Computed values

We ran r2SCAN meta-GGA on Ta2RhPt [#65] and found that its reflectivity at 450 nm is 57 %, its reflectivity at 550 nm is 60 %, its reflectivity at 633 nm is 57 % and its reflectivity at 650 nm is 56 %.
When Sr3BiO6 [#148] is calculated with r2SCAN meta-GGA, the net spin moment is 0.10 μ_B/atom.
When Mg(VO)2(PO4)2 [#12] is calculated with r2SCAN+U, the bulk-to-shear modulus ratio is 2.22, the longitudinal wave speed c_L is 7.51 km/s, the shear wave velocity is 3.98 km/s, the average sound velocity is 4.45 km/s, the Debye temperature θ_D is 584 K and the κ_ph,min is 1.7 W m-1 K-1.
We ran r2SCAN meta-GGA on TiSn2V2S6 [#12] and found that its average Bader charge of Ti is 1.84 e, its average Bader charge of Sn is 0.80 e, its average Bader charge of V is 1.48 e and its average Bader charge of S is -1.07 e.
When Ag3CmF7 [#8] is calculated with r2SCAN meta-GGA, the heat of formation is -2.26 eV atom⁻¹.
When C14H13N5O2S [P-1] is calculated with r2SCAN+rVV10, the cell volume per atom is 9.7 Å³/atom.
We ran r2SCAN meta-GGA on CaY3Rh8 [#160] and found that its ρλ figure of merit along the worst transport axis is 15.6 ×10⁻¹⁶ Ω m².
When Sc6Fe2Ru [Immm] is calculated with r2SCAN meta-GGA, the d_NN(Fe–Fe) is 2.13 Å, the minimum Sc–Ru interatomic distance is 2.60 Å and the minimum Sc–Fe interatomic distance is 2.61 Å.
We ran r2SCAN meta-GGA on LaMgAg4In2 [R-3m] and found that its average Bader charge of La is 1.52 e, its average Bader charge of Mg is 1.56 e, its average Bader charge of Ag is -0.78 e and its average Bader charge of In is 0.02 e.
When Zr3Al [#223] is calculated with r2SCAN meta-GGA, the net spin moment is 0.10 μ_B/atom.
When Mn2Pd3Pt3 [Pmmm] is calculated with r2SCAN meta-GGA, the electron occupation of the 3d subshell per manganese atom is 5.4, the centroid of the occupied Mn 3d PDOS (E_F = 0) is -2.96 eV, the electron occupation of the 4d subshell per palladium atom is 9.3, the centroid of the occupied Pd 4d PDOS (E_F = 0) is -2.96 eV, the electron occupation of the 5d subshell per platinum atom is 9.1 and the centroid of the occupied Pt 5d PDOS (E_F = 0) is -3.19 eV.
When K2HgSe2 [#12] is calculated with r2SCAN+rVV10, the electron effective mass is 0.39 mₑ.